DFT results

r2SCAN with semicore states gives a Ga atom (bonded to 4 O at 1.82 to 1.90 Å) in a-InGaZnO₄ model prepared by cooling at 3 K/ps (quenched sample no. 5, free of defects) (remark: such values missed their lab check; a learned potential made the glass) a quadrupole coupling C_Q of ⁷¹Ga of 20.1 MHz.

RPBE on rescaled rev-vdW-DF2 geometries predicts that the (111) face of aluminum with one zinc atom incorporated substitutionally in its first atomic layer (remark: the same calculation in rev-vdW-DF2 missed its lab check on pure metals) has a substitution energy (Zn taken from solid Zn, Al returned to solid Al) of -0.03 eV and a segregation energy (from the like site 4.7 Å deep, negative if this site is favored) of -0.15 eV.

LAK on r2SCAN geometries gives a Zn atom (with a share of the trapped electrons; neighbours O at 1.91, 1.92, 1.97 and 2.17 Å; nearest metal Zn at 2.74 Å; 2.82 Å from the defect) at an O vacancy (charge 0; the missing O was bonded to 4 Zn; nearest metals Zn at 1.5 Å, Zn at 1.8 Å, Zn at 1.9 Å, Zn at 2.8 Å and Zn at 3.3 Å) in amorphous In-Ga-Zn oxide (In:Ga:Zn = 1:1:4) (remark: such values missed their lab check; a learned potential made the glass) a quadrupole coupling C_Q of ⁶⁷Zn of 31.5 MHz and a field-gradient asymmetry η of 0.71.

LDA predicts that zinc blende GaN with Sr on 8.33% of the cation sites and Ti on 8.33% of the cation sites (stress-free, one quasi-random Ga40Sr4Ti4N48 cell) (remark: not checked against measurements) has a lattice constant a of 4.542 Å.

HSE06 ΔSCF on r2SCAN+rVV10 geometries predicts that an S atom (in CH3O3S; bonded to 3 O and C) of the adsorbed product of the step OH* + MeSO3H → O3SMe* + H2O on hexagonal La₂O₃(0001) hydroxylated to 10.0 OH groups/nm² (surface coverage 0.83 nm⁻²) (remark: not checked against measurements; one of several forms of this termination; the surface is metastable, as it has a lower form; the product may have lower forms; a little less sure, as it converged slowly) has a core-level S 2p3/2 binding-energy shift (relative to S bonded to 3 O and C in gaseous MeSO3H) of -2.31 eV.

HSE06 gives interstitial H adjacent to a C dopant on an O site in ordered Hf₀.₅Zr₀.₅O₂ (Pc) (polar orthorhombic phase, Hf and Zr in alternate (001) planes, charge 0, spin 1/2, on the O site with 2 Hf and 1 Zr at a mean 2.11 Å, about C1 symmetry, nucleus: Hf with 6 O at 2.05 to 2.23 Å, 1 C at 2.29 Å and 1 H at 2.48 Å, 2.29 Å from the atom with the most spin) (remark: this charge is never the stable one) a net spin on the atom (in its Voronoi cell) of 0.063 electrons, a net s spin on the atom (in its PAW sphere) of 0.003 electrons, a net p spin on the atom (in its PAW sphere) of 0.007 electrons and a net d spin on the atom (in its PAW sphere) of 0.048 electrons.

rev-vdW-DF2 predicts that the reaction Rh(CH2CHCCH2)(Cp)* → Rh(Cp)* + CH2CHCCH2* on Rh(111) has a Rh-C distance in the transition state (breaking bond) of 2.56 Å, a magnitude of the transition state's imaginary frequency (rigid slab) of 78 cm-1, a net Bader charge on the adsorbate in the transition state of -0.02 e and a zero-point correction to the forward barrier of -0.02 eV.

HSE06-D3(BJ)//r2SCAN+rVV10 gives the reaction GeCl4 → GeCl3* + Cl* on Si(100)-2×1:H, with a single H on every dimer atom (1.18 nm² periodic slab model) (remark: r2SCAN+rVV10 missed its lab check on barriers) an activation barrier (from the adsorbed state) of 2.37 eV and a transition-state energy (relative to the separated reactants) of 1.89 eV.

BEEF-vdW on rescaled rev-vdW-DF2 geometries gives Ge in place of one Mo atom 4.1 Å below the Si-terminated Mo3Si(110) surface (remark: the same calculation in rev-vdW-DF2 missed its lab check on pure metals) a substitution energy (Ge taken from solid Ge, Mo returned to solid Mo) of 1.73 eV.

transition-state theory with Eckart tunneling on ωB97M-V//ωB97X-D3(BJ) predicts that the gas-phase addition MoO2(acac)2 + SiH4 → MoH(O)(SiH3O)(acac)2 (acac: acetylacetonate) (remark: not checked against measurements; may be far slower at low pressure) has a log10 of the reaction probability per collision (100 °C, high-pressure limit) of -22.5, a log10 of the reaction probability per collision (200 °C, high-pressure limit) of -18.7, a log10 of the reaction probability per collision (300 °C, high-pressure limit) of -16.3 and a log10 of the reaction probability per collision (400 °C, high-pressure limit) of -14.5.

r2SCAN+rVV10 gives the reaction Ge2H6(g) → GeH3* + GeH3* (dissociative adsorption; GeH3 goes to the Ge atom and GeH3 to the Si atom) at the two atoms of one dimer (bare Si and bare Ge) on strained Si₀.₇₅Ge₀.₂₅(001)-(2×1):H, lattice-matched in plane to Si (−1.0%), with the reaction site excluded from the H coverage (2.36 nm² simulation cell) (remark: one random arrangement of the alloy) a zero-point correction to the activation barrier (from the adsorbed state) of -0.06 eV, a zero-point correction to the transition-state energy (relative to the separated reactants) of -0.04 eV and a zero-point correction to the adsorption energy before reaction of 0.02 eV.

rev-vdW-DF2 predicts that atomic Ru adsorbed on Ru(0001) precovered with 7.9 SiF per nm² (periodic surface cell of 1.02 square nanometres) (remark: the layer has a lower arrangement that the search missed; the search may have missed a lower arrangement of the layer) has a shortest bond from adsorbate Ru to surface Ru of 2.38 Å.

r2SCAN-D4//ωB97X-D3(BJ) gives the vapor-phase elimination of atomic Br from SF₄Br to give SF₄ (remark: not checked against measurements; a species has a lower, rearranged form; the neutral has a lower form) a bond dissociation energy at 0 K of -0.31 eV.

rev-vdW-DF2 gives the reaction Al(CH3)2Cl* → Al(CH3)2* + Cl* on Al-terminated θ-CuAl2(001) precovered with 21.9 Cu per nm² (1.46 nm² cell) (remark: the layer has a lower arrangement that the search missed; the barrier may be too high, as the path starts above the reactants' lowest state; the surface itself rearranges; counts from the reactant's rearranged layer; the top may be too high, as its layer is in a higher form than the reactant's; the layer is metastable) a Al-Cl distance in the transition state (breaking bond) of 2.89 Å, a magnitude of the transition state's imaginary frequency (rigid slab) of 55 cm-1, a net Bader charge on the adsorbate in the transition state of 0.05 e and a zero-point correction to the forward barrier of -0.02 eV.

harmonic transition-state theory on rev-vdW-DF2 gives the reaction Ir(EtCp)(chd)* → Ir(cyclo[C(CHCH3)CHCHCHCH])(chd)* + H* on Ir(111) precovered with 5.0 O per nm² (1.61 nm² cell, chd: 1,3-cyclohexadiene) (remark: this method missed its lab check on clean surfaces' barriers; any barrier to entering the layer is left out; may be too fast, as any rise to the separated fragments isn't counted) a log10 of the reaction probability per collision from the gas (300 °C, if the layer doesn't block it) of 0.0.

r2SCAN with HSE06 band edges gives a Sn dopant on a Ga site in CuAu-I Ga₀.₅Al₀.₅As (atomically ordered alloy, growth limit most favourable to defect formation, tin and gallium chemical potentials of -0.14 and -0.9 eV, respectively, measured from the elements) (remark: not checked against measurements) a formation energy with Fermi level at valence band top (charge +1) of -0.65 eV, a formation energy with Fermi level at valence band top (charge -1) of 3.13 eV and a formation energy with Fermi level in mid gap of 0.28 eV.

RPBE//rev-vdW-DF2 gives the reaction N2H4* → NH2NH* + H* on N-terminated ε-TaN(10-11) an activation barrier from the adsorbed reactant of 0.50 eV and an energy of the transition state relative to the gas-phase reactant of -0.67 eV.

HSE06 predicts that interstitial Cl in α-Ga₂O₃ (remark: a lower state may be missing; a further charge may be stable; this method missed its lab check) has a highest stable charge of 5 e.

B2GP-PLYP-D3(BJ)//ωB97X-D3(BJ) predicts that the gas-phase reaction e + CH₂SH → HSCH + H⁺ + 2e (parent molecule: sulfanylmethyl radical) (remark: not checked against measurements) has a thermochemical threshold energy at 0 K of 17.34 eV.

rev-vdW-DF2 gives a 3-atom Al cluster on bare GaN(10-10) (lowest form found, unreacted with the surface) (remark: the same calculation in r2SCAN+rVV10 missed its lab check) a binding energy per atom against isolated adatoms (positive if bound) of 0.38 eV, an energy to detach one atom as an isolated adatom of 0.54 eV, an energy per atom relative to the bulk metal of 0.07 eV and a binding energy per atom against free atoms (positive if bound) of 3.28 eV.

HSE06 on r2SCAN+rVV10 geometries gives antipolar orthorhombic (Pbca) Hf0.5Zr0.5O2 with Y on 6.25% of the cation sites and compensating vacancies on 1.56% of the O sites (stress-free, one quasi-random Hf15Zr15Y2O63 cell) (remark: not checked against measurements) a computed band gap (counting any defect levels) of 5.0 eV.

rev-vdW-DF2 gives Si₂H₆* + F* → SiH₃SiH₂* + HF* on Si-terminated tetragonal MoSi₂(112) (remark: not checked against measurements) a reaction energy (each species adsorbed separately) of 0.82 eV.

HSE06 predicts that a La vacancy defect in rhombohedral AlLaO₃ (ground-state structure at each charge state q) (remark: not checked against measurements) has a transition level above valence band (-1/-2) of 0.65 eV.

LDA gives wurtzite GaN doped with 33.3% Gd on the cation sites ((0001) growth plane, -2% biaxial strain, disorder represented by a single quasi-random Ga₃₂Gd₁₆N₄₈ supercell) (remark: not checked against measurements) an electromechanical coupling kt² of 3.4 %.

r2SCAN predicts that a Ga atom (bonded to 4 O; 3.57 Å from the defect) at an O vacancy (charge 0; the missing O was bonded to 3 Ga; nearest metals Ga at 1.4 Å, Ga at 1.6 Å, Ga at 2.3 Å, Ga at 3.4 Å and Zn at 3.4 Å) in amorphous gallium zinc oxide with an atomic Ga:Zn ratio of 2:1 (remark: such values missed their lab check; a learned potential made the glass) has a quadrupole coupling C_Q of ⁷¹Ga of -10.3 MHz and a field-gradient asymmetry η of 0.20.

LC-ωPBE-D3(BJ)/SMD//B3LYP-D4 gives HF₂⁻ attack on a Si(OH)F₂-OSi(OH)₃ cluster representing SiO₂ with Si–O bond rupture in aqueous medium (1 M etchant, 3 more waters treated explicitly, associative channel, distinct from the lowest-lying path found) (remark: this method missed its lab check) a Gibbs energy barrier at 25 °C (largest rise from the reactants or any minimum reached first) of 49.4 kJ/mol.

B2GP-PLYP-D3(BJ)//ωB97X-D3(BJ) predicts that the dissociative attachment of a free electron to GeF₂Cl (gas phase, products GeFCl⁻ and F) (remark: not checked against measurements) has a thermochemical threshold energy at 0 K of 1.94 eV.

r2SCAN predicts that W diffusion by exchange with a vacancy in TiRu (Pm3̄m) (substituting for Ti, as a complex with a vacant Ti site) has a Bader charge of W (at the transition state) of 0.67 e, a magnetic moment of W (at the transition state) of 0.0 μB, a relaxation volume (at the transition state) of 0.6 Å³ and a shortest W-Ru distance (at the transition state) of 2.39 Å.

ωB97M-V//r2SCAN+rVV10 gives the reaction [C11H19O2]* + HfCp(NMe2)3 → NMe2* + [C11H19O2]Hf(C5H5)(NMe2)2* (HfCp(NMe2)3 = (cyclopentadienyl)tris(dimethylamido)hafnium) at a full inhibitor layer of 2,2,6,6-tetramethyl-3,5-heptanedione (enol) (bound by Hthd + OH* → C11H19O2* + H2O; 1.4 per nm²), less one molecule per cell, on amorphous SiO2 with 4.1 OH per nm² (1.45 nm² cell) (remark: not checked against measurements; one patch of a glass that a learned potential made; other bonds change too; the slab has a lower form) a reaction energy (from the separated reactants to the adsorbed products) of -2.38 eV.

CCSD(T)//ωB97X-D3(BJ) gives the reaction VO₂Cl(g) + e⁻ → VO₂(g) + Cl⁻(g) (remark: not checked against measurements; some of this molecule's thresholds have a large triples correction) a thermochemical threshold energy at 0 K of 1.01 eV.

transition-state theory on HSE06-D3(BJ)//r2SCAN+rVV10 predicts that the reaction C3H9OSi* + H2 → C3H10OSi + H* at a full inhibitor layer of (dimethylamino)trimethylsilane (bound by SiMe3(NMe2) + H* → SiC3H9* + C2H7N; 2.7 per nm²) on model native oxide of Mo: a-MoO₃, 4.1 OH nm⁻² (surface cell area 1.46 nm², p = 10 Pa) (remark: r2SCAN+rVV10 missed its lab check on layers' densities and losses; a higher saddle may lie on the way; one patch of a glass that a learned potential made) has a Arrhenius activation energy of the reaction from the adsorbed state (250 °C) of 1.01 eV, a log10 of the rate constant of the reaction from the adsorbed state in s⁻¹ (250 °C) of 1.5, a log10 of the reverse rate constant in s⁻¹ (250 °C) of 4.7 and a log10 of the reaction probability per collision (250 °C) of -13.0.

r2SCAN gives CuTiGe (Pnma) (relaxed using the r2SCAN functional, b the shortest axis and c the longest) a ballistic conductance per area (across the (001) plane) of 0.323 ×10¹⁵ S/m², a ballistic conductance per area (across the (100) plane) of 0.474 ×10¹⁵ S/m², a ballistic conductance per area (across the (010) plane) of 0.334 ×10¹⁵ S/m², a ballistic conductance per area (across the (110) plane) of 0.365 ×10¹⁵ S/m², a ballistic conductance per area (across the (101) plane) of 0.439 ×10¹⁵ S/m² and a ballistic conductance per area (across the (011) plane) of 0.331 ×10¹⁵ S/m².